Calculated properties

Q: What does r2SCAN+U shifted to the HSE06 gap give for tetragonal InVBr$_{2}$F (#123)?
A: The ordinary index n$_{o}$ at 589 nm (E ⊥ c) is 2.39 and the n$_{c}$(589 nm) is 2.44.

Task: estimate the r2SCAN shifted to the HSE06 gap result for monoclinic Pr$_{3}$Si$_{2}$S$_{8}$Cl (#15).
Answer: RI at 589 nm (vibration direction 12° from a) 2.42, index of refraction for b-polarized light (589 nm) 2.44 and refractive index at 18° from [001] at a wavelength of 589 nm 2.49

Task: estimate the r2SCAN shifted to the HSE06 gap result for NdTbO2(CN2) (P3m1).
Answer: ordinary index n$_{o}$ at 589 nm (E ⊥ c) 1.88 and n$_{c}$(589 nm) 2.22

Q: What does r2SCAN+U shifted to the HSE06 gap give for tetragonal CuCo$_{2}$O$_{4}$ (#141)?
A: The ordinary index n$_{o}$ at 589 nm (E ⊥ c) is 2.65 and the n$_{c}$(589 nm) is 2.60.

Q: What does r2SCAN+rVV10 shifted to the HSE06 gap give for monoclinic Sr$_{6}$S$_{5}$ (#12)?
A: The refractive index at 42° from [001] at a wavelength of 589 nm is 1.90, the RI at 589 nm (vibration direction 22° from a) is 2.23 and the index of refraction for b-polarized light (589 nm) is 2.35.

Task: estimate the r2SCAN shifted to the HSE06 gap result for CsPaGeO5 (C2/c).
Answer: RI at 589 nm (vibration direction 14° from a) 1.82, index of refraction for b-polarized light (589 nm) 1.86 and refractive index at 13° from [001] at a wavelength of 589 nm 1.88

Task: estimate the r2SCAN+rVV10 shifted to the HSE06 gap result for alpha-La$_{2}$S$_{3}$.
Answer: refractive index n$_{a}$ at 589 nm 2.79, index of refraction for b-polarized light (589 nm) 2.81 and n$_{c}$(589 nm) 2.89
Measurements on La2S3 (phase not stated) find a refractive index of 2.85 (at 589 nm). Measurements on La2S3 (γ, Th3P4-defect structure, I-43d) find a refractive index of 2.8 (at 550 nm).

Task: estimate the r2SCAN shifted to the HSE06 gap result for monoclinic Hg$_{4}$SiS$_{6}$ (#9).
Answer: RI at 589 nm (vibration direction 33° from a) 2.84, index of refraction for b-polarized light (589 nm) 2.87 and refractive index at 53° from [001] at a wavelength of 589 nm 2.94